DFT results

- PtP2O2 in R-3m, pressurized to 3 GPa: HSE06 theoretical band gap 0.00 eV
- Ra3BaF8 in Pm-3m: r2SCAN-L theoretical band gap 6.25 eV
- Al3GaAs3Sb in P3m1, ε_biax = -2.4% in the (0001) plane: rMGGAC (remark: doubtful: the run may have ended in a false, metastable or unconverged electronic or spin state) theoretical band gap 1.24 eV
- BiZn3Sr3As2H3 in R3, pressurized to 7.5 GPa: r2SCAN+D3(BJ)-ATM theoretical band gap 1.48 eV
- AuRbS in Cmcm: HSE06 theoretical band gap 2.91 eV
- SnHf2S2Se4 in P3m1: HISS theoretical band gap 1.38 eV
- SnCu2Ba in R-3m: HSE06 theoretical band gap 0.00 eV
- NiSrSeO6 in P312: LDA theoretical band gap 1.18 eV
- half-Heusler NiLuSb, pressurized to 2 GPa: PBEsol theoretical band gap 0.20 eV
- SnPb2Mg2S5 in R3m, pressurized to 1 GPa: SOGGA (remark: doubtful: the gap is so narrow that the bands may be crossed or inverted) theoretical band gap 0.04 eV
- VTa2Si2 in P4/mbm: r2SCAN+SOC theoretical band gap 0.00 eV
- PbK2I4 in C2/m: PBE0 theoretical band gap 3.90 eV
- MgGeAs2 in I-42d: r2SCAN+D3(BJ) theoretical band gap 1.23 eV
- AgScS2 in P-3m1, fixed ScAgSe2 cell: PBE0 theoretical band gap 3.12 eV
- Rb3BAs2 in C2/c, pressurized to 3 GPa: evGW@r2SCAN theoretical band gap 3.15 eV
- AgHg2InSe2S2 in Fmm2: HSE06 theoretical band gap 0.67 eV